Simulation summary

crystal; case; method; remark; initial-state chemical shift of the In 1s binding energy from its mean in the defect-free film [eV]; initial-state ΔBE(In 1s) vs. the same atom without the defect [eV]
non-crystalline In–Ga–Zn oxide with [In]:[Ga]:[Zn] = 3:1:2; "In atom (bonded to 5 O and 1 H; to 6 O without the defect; 2.08 Å from the defect) at an O vacancy holding one H (charge -1; as H on metal; the missing O was bonded to 3 In and 1 Zn; nearest metals In at 1.7 Å, In at 2.1 Å, In at 2.5 Å, In at 2.7 Å and Zn at 3.7 Å)"; r²SCAN; "not checked against measurements; a learned potential made the glass; it may ionize in a larger cell; metals trap two of the electrons, and in HSE06 such forms are almost never as stable as charge +1; without the cell's charged background, about 0.2 eV higher per unit of positive charge; with the core hole its sign may differ"; -0.13; 0.25